DFT results

formula  symmetry  system  method  remark  result  measured
CaPbS2  R-3m  -  r²SCAN  -  lowest optical vibration 67 cm⁻¹; lowest polar vibration 67 cm⁻¹; width of negative permittivity between 30 and 330 cm⁻¹ 83 cm⁻¹  -
LiP  P3221  gap: HSE06, wavelength: 589, thickness: 500  r2SCAN+D4  -  theoretical Kane energy of the transition across the least direct gap 1.22 eV  -
RhAg2TlF6  R3  -  the Bethe-Salpeter equation (on r2SCAN's bands)  -  binding energy of the lowest singlet exciton by the Bethe-Salpeter equation 2.258 eV; height of the first bright exciton above the lowest singlet 1884 meV; height of the lowest singlet exciton above the lowest triplet 546.5 meV  -
Tl12PdCe4  Im-3m  -  r²SCAN  -  density 11.23 g/cm³; energy above competing phases 22 meV/atom; cohesive energy 3.00 eV/atom; states at Fermi level 0.52 per eV per atom  -
NbCO4  Cmmm  -  r²SCAN  -  electronic permittivity 3.87  -
Li10Sc3TeBr17  P1  -  r²SCAN  -  volume 24.9 Å³/atom  -
InPd2Na  I4/mmm  -  PBEsol  -  phonon-limited resistivity at 300 K along the best direction 2.77 μΩ cm; ratio of the highest to the lowest resistivity by direction 2.35; phonon-limited resistivity at 77 K by Ziman's formula 0.90 μΩ cm; rise of the phonon-limited resistivity with temperature at 300 K 0.346 % per K; Drude lifetime of the electrons at 300 K 26.9 fs; plasma energy in PBEsol 6.36 eV  -
potassium nitrate  P63mc  -  r²SCAN  without LO-TO splitting  top optical phonon 1410 cm-1  -
ReCuO3F2  P21/m  -  HSE06  -  theoretical least direct gap 1.39 eV  -
Sc2O2Se  P-3m1  -  r²SCAN  -  volume 14.3 Å³/atom  -
SrLaFe2N3  C2  -  r2SCAN, averaged at 300 K  -  mean hole mass 1.60 mₑ  -
Cd2MgLu  Fm-3m  -  r²SCAN  -  phonon-limited resistivity at 300 K along the best direction in r2SCAN 8.57 μΩ cm; ratio of the highest to the lowest resistivity by direction in r2SCAN 1; phonon-limited resistivity at 77 K by Ziman's formula in r2SCAN 1.74 μΩ cm; rise of the phonon-limited resistivity with temperature at 300 K in r2SCAN 0.347 % per K; Drude lifetime of the electrons at 300 K 17.0 fs; plasma energy in r2SCAN 5.80 eV  -
NbTaH6As4O18  P1  -  r²SCAN  -  net moment 0.00 μB/atom  -
NpSrN3  I4/mcm  NM calculation  r²SCAN  -  density 8.14 g/cm³; cohesive energy 5.26 eV/atom  -
BaB2C4  C2  -  r²SCAN  -  theoretical band gap 0.00 eV  -
AuCl  P42/ncm  start: r²SCAN  GW (G0W0@r2SCAN)  -  theoretical band gap 3.31 eV  -
ZnAl2Se4  Fd-3m  -  r2SCAN+rVV10  -  hole mass in the heaviest direction 0.55 mₑ; holes' distance to the next band at their edge 0.62 eV; electrons' least distance to the next band, among the states near their edge 0.00 eV; holes' least distance to the next band, among the states near their edge 0.00 eV; mean mass of the heavier carrier 0.55 mₑ  -
PtLaP  P63/mmc  -  optB86b-vdW  -  volume 21.0 Å³/atom  -
AlReSi  Cmcm  -  r²SCAN  -  density 9.94 g/cm³; energy above competing phases 49 meV/atom; cohesive energy 5.69 eV/atom  -
HfOCl2  P21/m  -  r2SCAN+rVV10  -  net moment 0.00 μB/atom  -
Ta3Pb2TlO10  Pmm2  -  r²SCAN  -  density-of-states mass of the electrons 1.69 mₑ; electron mass in the lightest direction 0.40 mₑ; electrons' distance to the next band at their edge 0.00 eV; density-of-states mass of the holes 0.85 mₑ; hole mass in the lightest direction 0.59 mₑ; hole mass in the heaviest direction 1.89 mₑ  -
TiSiAs  P4/nmm  -  a learned potential, harmonic, on a structure that the potential relaxed and DFT didn't  -  lowest optical phonon at Γ (negative if imaginary) by a learned potential 121 cm⁻¹; highest phonon at Γ without the LO shift by a learned potential 393 cm⁻¹; lowest phonon among the waves that double the cell (negative if imaginary) by a learned potential 77 cm⁻¹; most imaginary phonon (negative, or 0 if there is none) by a learned potential 0 cm⁻¹; top of the phonon spectrum by a learned potential 436 cm⁻¹; mean phonon frequency by a learned potential 238 cm⁻¹  -
KCuH2  I4/mcm  -  HSE06  -  theoretical band gap 1.39 eV  -
SnCa3NaSb  Pmn21  gap: G0W0, wavelength: 700, thickness: 500  G0W0@r2SCAN  -  theoretical band gap by G0W0 to which the spectrum is moved 1.38 eV  -
CsV3O6(SeO3)2  P63  -  r²SCAN  without LO-TO splitting  top optical phonon 974 cm-1  -
Tl2W2O7  Amm2  -  r2SCAN+rVV10  -  net moment 0.00 μB/atom  -
half-Heusler MgLiSb  F-43m  -  PBEsol  -  theoretical band gap 1.08 eV  -
HgBr2  R-3m  -  r²SCAN  -  density 5.90 g/cm³; energy above competing phases 28 meV/atom; cohesive energy 1.58 eV/atom  HgBr2 (Cmc21): density 6.1 g/cm³, cohesive energy 109.1 kcal/mol (298 K)
β-GaInO3  -  -  DD-r2SCANH with spin-orbit coupling  -  theoretical band gap 4.65 eV  band gap 3.3 eV (β-Ga2O3 type, approximate)
InAg2Ti2  I4/mmm  -  r²SCAN  -  density 7.84 g/cm³; energy above competing phases 47 meV/atom; cohesive energy 3.58 eV/atom; states at Fermi level 0.57 per eV per atom  -
wurtzite magnesium selenide  -  -  HSE06  -  theoretical least direct gap 3.64 eV  MgSe (zincblende, F-43m): band gap 4.0 eV
Be3ThLa2Si3  P63/mmc  -  PBEsol  -  mean linear thermal expansion at 300 K in the full quasi-harmonic approximation by PBEsol 7.9 10⁻⁶/K; share of the other modes' expansion at 300 K that stiffening modes cancel, by PBEsol 0.0 %; mismatch with 8 × 10⁻⁶/K of the mean linear thermal expansion from 300 to 1000 K by PBEsol 0.6 10⁻⁶/K  -